Computed values

HSE06 run on silicon (Si), nitrogen-platinum pair (NSi–PtSi), charge 0, spin 1/2, about C1 symmetry, nucleus: Si with 1 Pt at 2.34 Å and 3 Si at 2.35 to 2.40 Å, 2.34 Å from the atom with the most spin (remark: this charge is never the stable one; the isotropic part lacks core polarization) finished: isotropic ²⁹Si hyperfine coupling a = -41.2 MHz, axial ²⁹Si hyperfine coupling b (A∥ = a + 2b) = -6.88 MHz
r²SCAN on HSE06 geometries run on β-silicon nitride, germanium-hydrogen pair (Ge_Si–H_i), charge 0, spin 1/2, about Cs symmetry, nucleus: Si with 4 N at 1.71 to 1.74 Å, 2.91 Å from the atom with the most spin, mean of 2 alike (remark: this charge is never the stable one; the isotropic part lacks core polarization) finished: isotropic ²⁹Si hyperfine coupling a = 5.02 MHz, axial ²⁹Si hyperfine coupling b (A∥ = a + 2b) = -0.50 MHz
PBEsol on HSE06 geometries run on zinc blende Si0.5Ge0.5, iron interstitial defect (Fe_i), an ordered alloy, charge 0, spin 1, about Td symmetry, nucleus: Si with 4 Ge at 2.39 to 2.40 Å, 4.61 Å from the atom with the most spin, mean of 12 alike (remark: the isotropic part lacks core polarization) finished: isotropic ²⁹Si hyperfine coupling a = -3.57 MHz, axial ²⁹Si hyperfine coupling b (A∥ = a + 2b) = -0.61 MHz
PBEsol on HSE06 geometries run on α-quartz silicon dioxide, carbon-nitrogen pair (CSi–NO), charge 0, spin 1/2, about C1 symmetry, nucleus: Si with 4 O at 1.61 to 1.64 Å, 3.62 Å from the atom with the most spin (remark: the isotropic part lacks core polarization) finished: isotropic ²⁹Si hyperfine coupling a = -1.74 MHz, axial ²⁹Si hyperfine coupling b (A∥ = a + 2b) = -0.77 MHz
PBEsol on HSE06 geometries run on 3C-SiC (space group F-43m), vacancy of C next to a vacancy of Si, 3C polytype, charge 0, spin 1, about C3v symmetry, nucleus: Si with 4 C at 1.83 to 1.91 Å, 1.83 Å from the atom with the most spin, mean of 3 alike (remark: the isotropic part lacks core polarization) finished: isotropic ²⁹Si hyperfine coupling a = 9.35 MHz, axial ²⁹Si hyperfine coupling b (A∥ = a + 2b) = 0.01 MHz
DD-PBE0 on HSE06 geometries run on disilicon dinitride oxide (Si2N2O) (space group Cmc21), phosphorus replacing silicon (PSi), charge -2, spin 1/2, about C1 symmetry, nucleus: Si with 1 O at 1.62 Å and 3 N at 1.71 to 1.72 Å, 2.73 Å from the atom with the most spin (remark: this charge is never the stable one; the isotropic part lacks core polarization) finished: isotropic ²⁹Si hyperfine coupling a = -23.1 MHz, axial ²⁹Si hyperfine coupling b (A∥ = a + 2b) = -1.71 MHz
HSE06 run on zircon-type hafnium orthosilicate, silicon vacancy (VSi), charge -2, spin 1, about C2 symmetry, nucleus: Si with 4 O at 1.62 to 1.63 Å, 3.73 Å from the atom with the most spin, mean of 2 alike (remark: this charge is never the stable one; the isotropic part lacks core polarization) finished: isotropic ²⁹Si hyperfine coupling a = -12.7 MHz, axial ²⁹Si hyperfine coupling b (A∥ = a + 2b) = -1.42 MHz
PBEsol on HSE06 geometries run on IGZO (InGaZnO4) (space group P2/m), silicon-zinc pair (SiGa–ZnGa), Ga and Zn ordered in rows, charge +1, spin 1/2, about C1 symmetry, nucleus: Si with 4 O at 1.64 to 1.68 Å, part of the defect, 5.18 Å from the atom with the most spin (remark: the isotropic part lacks core polarization) finished: isotropic ²⁹Si hyperfine coupling a = 0.22 MHz, axial ²⁹Si hyperfine coupling b (A∥ = a + 2b) = -0.07 MHz